{"formula": "LaRhSiP", "sg": "P4/nmm, tetragonal", "xc": "TM", "formation energy [eV/atom]": -1.23}
{"formula": "K2Al2S3Te", "sg": "C2", "xc": "PBEsol", "formation energy [eV/atom]": -1.12}
{"formula": "YIr2Zn3", "sg": "P6/mmm, hexagonal", "xc": "vdW-DF-cx", "formation energy [eV/atom]": -0.44}
{"formula": "CdZrSi2O7", "sg": "C2", "xc": "vdW-DF", "remark": "doubtful: it includes the strain energy of another functional's geometry", "formation energy [eV/atom]": -2.74}